First-principles data

non-crystalline InGaZnO4 formed by cooling at 270 kelvin per picosecond, O atom (bonded to 1 In and 2 Ga; to 1 In, 2 Ga and 1 Zn without the defect; 1.89 Å from the defect) at interstitial H (charge +1; as a hydroxyl; nearest metals In at 2.6 Å, In at 2.7 Å, In at 2.8 Å, Ga at 2.8 Å and Zn at 2.9 Å); DFT (r2SCAN) (remark: not checked against measurements; a learned potential made the glass; includes a lasting rearrangement of the glass; without the cell's charged background, about 0.2 eV higher per unit of positive charge; with the core hole its sign may differ); O 1s XPS binding energy shift (initial-state approximation) referenced to the mean of all O sites in the defect-free film: 0.28 eV; initial-state O 1s core-level binding energy shift relative to the same atom in the defect-free structure: -0.13 eV
a-Ga-Zn-O (cation ratio Ga:Zn = 1:1), O atom (bonded to 1 Ga and 3 Zn; 3.49 Å from the defect) at an O vacancy holding one H (charge -1; as H on metal; the missing O was bonded to 2 Ga and 2 Zn; nearest metals Zn at 1.9 Å, Ga at 2.1 Å, Ga at 2.1 Å, Zn at 2.2 Å and Zn at 3.2 Å); DFT (r2SCAN) (remark: not checked against measurements; a learned potential made the glass; metals trap two of the electrons, and in HSE06 such forms are almost never as stable as charge +1; without the cell's charged background, about 0.2 eV higher per unit of positive charge; with the core hole its sign may differ); O 1s XPS binding energy shift (initial-state approximation) referenced to the mean of all O sites in the defect-free film: 0.30 eV; initial-state O 1s core-level binding energy shift relative to the same atom in the defect-free structure: -0.07 eV
amorphous phase of In-Ga-Zn-O with 5:1:6 cation stoichiometry, O atom (bonded to 1 In, 1 Ga and 2 Zn; 3.92 Å from the defect) at an O vacancy (charge +2; the missing O was bonded to 2 In and 1 Zn; nearest metals Zn at 2.1 Å, In at 2.4 Å, In at 2.4 Å, Zn at 3.0 Å and In at 3.3 Å); DFT (r2SCAN) (remark: not checked against measurements; a learned potential made the glass; includes a lasting rearrangement of the glass; without the cell's charged background, about 0.2 eV higher per unit of positive charge; with the core hole its sign may differ); O 1s XPS binding energy shift (initial-state approximation) referenced to the mean of all O sites in the defect-free film: 0.33 eV; initial-state O 1s core-level binding energy shift relative to the same atom in the defect-free structure: -0.03 eV
a-In-Zn-O (cation ratio In:Zn = 1:3), O atom (bonded to 1 In and 3 Zn; 3.82 Å from the defect) at an O vacancy holding one H (charge -1; as H on metal; the missing O was bonded to 1 In and 3 Zn; nearest metals Zn at 2.0 Å, Zn at 2.1 Å, Zn at 2.4 Å, In at 2.5 Å and Zn at 3.1 Å); DFT (r2SCAN) (remark: not checked against measurements; a learned potential made the glass; it may ionize in a larger cell; metals trap two of the electrons, and in HSE06 such forms are almost never as stable as charge +1; includes a lasting rearrangement of the glass; without the cell's charged background, about 0.2 eV higher per unit of positive charge; with the core hole its sign may differ); O 1s XPS binding energy shift (initial-state approximation) referenced to the mean of all O sites in the defect-free film: 0.19 eV; initial-state O 1s core-level binding energy shift relative to the same atom in the defect-free structure: 0.04 eV
amorphous In-Ga-Zn oxide (In:Ga:Zn = 1:1:2), O atom (bonded to 1 In, 1 Ga and 2 Zn; 3.10 Å from the defect) at an O vacancy holding one H (charge -1; as H on metal; the missing O was bonded to 3 In and 1 Zn; nearest metals Zn at 1.9 Å, In at 2.2 Å, In at 2.6 Å, In at 3.1 Å and Zn at 3.7 Å); DFT (r2SCAN) (remark: not checked against measurements; a learned potential made the glass; metals trap two of the electrons, and in HSE06 such forms are almost never as stable as charge +1; includes a lasting rearrangement of the glass; without the cell's charged background, about 0.2 eV higher per unit of positive charge; with the core hole its sign may differ); O 1s XPS binding energy shift (initial-state approximation) referenced to the mean of all O sites in the defect-free film: 0.30 eV; initial-state O 1s core-level binding energy shift relative to the same atom in the defect-free structure: 0.04 eV
amorphous phase of In-Ga-Zn-O with 4:2:3 cation stoichiometry, O atom (bonded to 2 In and 1 Ga; 2.24 Å from the defect) at interstitial H (charge -1; as H on metal; nearest metals In at 1.8 Å, In at 2.0 Å, Ga at 2.1 Å, In at 2.6 Å and In at 3.5 Å); DFT (r2SCAN) (remark: not checked against measurements; a learned potential made the glass; usually not the lowest form at this charge; without the cell's charged background, about 0.2 eV higher per unit of positive charge; with the core hole its sign may differ); O 1s XPS binding energy shift (initial-state approximation) referenced to the mean of all O sites in the defect-free film: -0.08 eV; initial-state O 1s core-level binding energy shift relative to the same atom in the defect-free structure: -0.23 eV
a-In-Zn-O (cation ratio In:Zn = 1:1), O atom (neighbours Zn at 1.96 Å (which has 4 O), In at 2.02 Å (5 O), In at 2.14 Å (6 O)), melt-quench model no. 1, without defects; DFT (r2SCAN) (remark: not checked against measurements; a learned potential made the glass); O 1s XPS binding energy shift (initial-state approximation) referenced to the mean of all O sites in the defect-free film: -0.35 eV
amorphous In-Ga oxide (In:Ga = 1:1), O atom (bonded to 1 In and 3 Ga; 3.44 Å from the defect) at interstitial H (charge -1; as H on metal; nearest metals In at 1.9 Å, In at 2.0 Å, Ga at 2.6 Å, In at 2.9 Å and Ga at 3.4 Å); DFT (r2SCAN) (remark: not checked against measurements; a learned potential made the glass; usually not the lowest form at this charge; includes a lasting rearrangement of the glass; without the cell's charged background, about 0.2 eV higher per unit of positive charge; with the core hole its sign may differ); O 1s XPS binding energy shift (initial-state approximation) referenced to the mean of all O sites in the defect-free film: 0.50 eV; initial-state O 1s core-level binding energy shift relative to the same atom in the defect-free structure: 0.28 eV
amorphous phase of In-Ga-Zn-O with 4:1:1 cation stoichiometry, O atom (bonded to 4 In; 2.81 Å from the defect) at interstitial H (charge -1; as H on metal; nearest metals In at 1.9 Å, In at 2.0 Å, Ga at 2.8 Å, In at 3.0 Å and In at 3.1 Å); DFT (r2SCAN) (remark: not checked against measurements; a learned potential made the glass; usually not the lowest form at this charge; without the cell's charged background, about 0.2 eV higher per unit of positive charge; with the core hole its sign may differ); O 1s XPS binding energy shift (initial-state approximation) referenced to the mean of all O sites in the defect-free film: -0.40 eV; initial-state O 1s core-level binding energy shift relative to the same atom in the defect-free structure: -0.13 eV
amorphous Ga-Zn oxide (Ga:Zn = 1:2), O atom (bonded to 4 Zn; 2.85 Å from the defect) at an O vacancy holding one H (charge -1; as H on metal; the missing O was bonded to 2 Ga and 1 Zn; nearest metals Zn at 1.6 Å, Ga at 1.8 Å, Zn at 3.0 Å, Ga at 3.2 Å and Zn at 3.3 Å); DFT (r2SCAN) (remark: not checked against measurements; a learned potential made the glass; metals trap two of the electrons, and in HSE06 such forms are almost never as stable as charge +1; without the cell's charged background, about 0.2 eV higher per unit of positive charge; with the core hole its sign may differ); O 1s XPS binding energy shift (initial-state approximation) referenced to the mean of all O sites in the defect-free film: 0.35 eV; initial-state O 1s core-level binding energy shift relative to the same atom in the defect-free structure: 0.31 eV
amorphous phase of In-Ga-Zn-O with 10:1:1 cation stoichiometry, O atom (bonded to 2 In, 1 Ga and 1 Zn; 3.90 Å from the defect) at interstitial H (charge +1; as a hydroxyl; nearest metals In at 2.5 Å, In at 2.6 Å, In at 2.7 Å, In at 2.9 Å and In at 3.1 Å); DFT (r2SCAN) (remark: not checked against measurements; a learned potential made the glass; includes a lasting rearrangement of the glass; without the cell's charged background, about 0.2 eV higher per unit of positive charge; with the core hole its sign may differ); O 1s XPS binding energy shift (initial-state approximation) referenced to the mean of all O sites in the defect-free film: 0.13 eV; initial-state O 1s core-level binding energy shift relative to the same atom in the defect-free structure: -0.18 eV
amorphous Ga2O3, O atom (bonded to 3 Ga; 3.49 Å from the defect) at an O vacancy (charge +2; the missing O was bonded to 3 Ga; nearest metals Ga at 2.2 Å, Ga at 2.4 Å, Ga at 2.7 Å, Ga at 3.4 Å and Ga at 3.5 Å); DFT (r2SCAN) (remark: not checked against measurements; a learned potential made the glass; without the cell's charged background, about 0.2 eV higher per unit of positive charge; with the core hole its sign may differ); O 1s XPS binding energy shift (initial-state approximation) referenced to the mean of all O sites in the defect-free film: -0.19 eV; initial-state O 1s core-level binding energy shift relative to the same atom in the defect-free structure: -0.09 eV